{"compound": "SrAl₂HfO₆", "space_group": "R32", "method": "DFT-PBEsol", "mean electron effective mass [m_e]": 0.64}
{"compound": "SrAl₂ZrO₆", "space_group": "I-42m", "method": "DFT-r2SCAN", "mean electron effective mass [m_e]": 1.22}
{"compound": "γ-copper iodide", "space_group": "F-43m", "observed": "electron mass 0.33 m_e (weighted average over directions)", "method": "DFT-PBE", "mean electron effective mass [m_e]": 0.15}
{"compound": "Pb₂ZrSnO₆", "space_group": "Amm2", "system": "-1.5% (100) biaxial strain", "method": "DFT-PBEsol", "mean electron effective mass [m_e]": 0.31}
{"compound": "Li2NbBiO6", "space_group": "R3", "method": "DFT-PBE", "mean electron effective mass [m_e]": 0.65}
{"compound": "ordered Hf₀.₇₅Ti₀.₂₅O₂", "space_group": "I-42m", "system": "[110] axis strained uniaxially by +1.2%", "method": "DFT-PBE", "remark": "doubtful", "mean electron effective mass [m_e]": 2.87}
{"compound": "TiGeO4", "space_group": "Pnc2", "system": "on the lattice of SnGeO4", "method": "SCAN", "mean electron effective mass [m_e]": 1.29}
{"compound": "silicon dioxide", "space_group": "Fd-3m", "system": "P = 4.5 GPa", "observed": "SiO2 (amorphous): electron mass 0.5 m_e (film, tunnelling effective mass, thermally grown thin oxide, Fowler-Nordheim tunnelling)", "method": "DFT-PBEsol", "mean electron effective mass [m_e]": 0.61}
{"compound": "Sc₂TaNbO₈", "space_group": "P2", "method": "DFT (LDA)", "remark": "doubtful", "mean electron effective mass [m_e]": 1.98}
{"compound": "ordered Sn₀.₃Ge₀.₄Si₀.₃", "space_group": "Cm", "method": "r2SCAN+rVV10", "mean electron effective mass [m_e]": 0.14}
{"compound": "Sn2BiTaO6", "space_group": "Pmm2", "method": "rev-vdW-DF2", "mean electron effective mass [m_e]": 0.60}
{"compound": "SZO", "space_group": "P4mm", "method": "DFT-PBE", "mean electron effective mass [m_e]": 0.59}